Calculated properties

Task: estimate the DFT-HSE06 result for MgCdZn2S4 (space group P-42m) (biaxially strained by +1% in the (001) plane).
Answer: calculated band gap 3.09 eV

Task: estimate the DFT-r2SCAN result for Ti5In (space group P-62m).
Answer: calculated band gap 0.00 eV

Task: estimate the DFT-HSE06 result for ZrTiAg (space group I4mm) (+1% axial strain in the [100] direction).
Answer: volume 19.3 Å³/atom

Q: What does DFT-r2SCAN give for SrH2CaO2BrCl (space group Cm) (at the lattice parameters of SrH2PbO2BrCl)?
A: The static dielectric constant is 10.1.

Task: estimate the DFT-r2SCAN result for Ga3AlP2As2 (space group Amm2).
Answer: volume 21.5 Å³/atom

Task: estimate the WC result for Ba2BiSbO6 (space group R-3).
Answer: calculated smallest direct gap 2.724 eV

Q: What does HISS give for In5P4Sb (space group R3m)?
A: The calculated smallest direct gap is 0.227 eV.

Q: What does MACE-MPA-0 (machine-learned potential) give for MgPbSn4S6 (space group P2/m)?
A: The elastic Debye temperature is 239.1 K.

Task: estimate the BLYP result for K2NaRbAg2Bi2 (space group Pm).
Answer: formation energy -0.42 eV/atom

Task: estimate the r2SCAN+D3(BJ) result for antiperovskite Ca3SnO (space group Pm-3m) (+1.5% biaxial strain in the (110) plane).
Answer: energy relative to the unstrained cell 4.584 meV/atom and mean in-plane stress, positive in tension 2.170 GPa

Q: What does r2SCAN+D3(BJ) give for Na3AuI2 (space group I4/mmm)?
A: The formation energy is -1.13 eV/atom.

Task: estimate the DFT (LDA) result for Ga3AlN2Sb2 (space group Cm) (remark: doubtful: it includes the strain energy of another functional's geometry).
Answer: formation energy -0.35 eV/atom

Q: What does DFT-PBEsol give for Nb4MoSi (space group Cmmm)?
A: The volume is 16.3 Å³/atom.

Q: What does DFT-r2SCAN give for CrAu3 (space group Pm-3m)?
A: The density of states within about 0.4 eV of the Fermi level is 0.374 states/eV per atom, the spin polarisation near the Fermi level is 7.21 %, the highest zone-centre vibration of the computed cell is 182.0 cm⁻¹ and the largest spin moment on one atom is 4.078 μB.

Q: What does HISS give for Zn (space group C2/m)?
A: The calculated band gap is 0.00 eV.
In experiments on Zn (P63/mmc), the band gap is 0 eV (a metal, no gap).

Task: estimate the PBEsol+SOC result for Pt2Cu3Ni3 (space group Fmmm).
Answer: density of states within about 0.4 eV of the Fermi level 1.349 states/eV per atom, largest spin moment on one atom 0.369 μB and largest orbital moment on one atom, in size 0.035 μB